β-K2SO4-type barium orthosilicate
functional: r²SCAN
crystallographic density D_x: 5.44 g/cm³
energy relative to competing phases: -76 meV per atom
E_coh per atom: 6.12 eV per atom
expt.: density 5.4 g/cm³